{"compound": "SiCl2 dissociation into SiCl and Cl on HfSi(210)", "method": "non-spin-polarized r2SCAN+rVV10//rev-vdW-DF2", "remark": "the same calculation in rev-vdW-DF2 missed its lab check; these minima needn't be the lowest", "ΔE‡_fwd relative to the local minimum adjoining the TS on the reactant side [eV]": 0.177, "reverse barrier height measured from the first local minimum past the saddle point [eV]": 0.457}
{"compound": "decomposition of adsorbed CH2OH to adsorbed CH2 and adsorbed OH on the Ir(100) surface", "method": "non-spin-polarized r2SCAN+rVV10//rev-vdW-DF2", "remark": "the same calculation in rev-vdW-DF2 missed its lab check; these minima needn't be the lowest", "ΔE‡_fwd relative to the local minimum adjoining the TS on the reactant side [eV]": 0.602, "reverse barrier height measured from the first local minimum past the saddle point [eV]": 1.406}